Formula  Space group  System  Method  Result  lab value
hexagonal AlGaLa  P6_3/mmc  -  rVV10  volume 25.0 Å³/atom  -
chalcopyrite AlCuS2  I-42d  -3% biaxial strain in the (110) plane  HISS  computed smallest direct gap 3.388 eV; energy relative to the unstrained cell 16.93 meV/atom; mean in-plane stress, positive in tension -4.943 GPa  unstrained AlCuS2 (chalcopyrite, I-42d): band gap = 3.5 eV (298 K)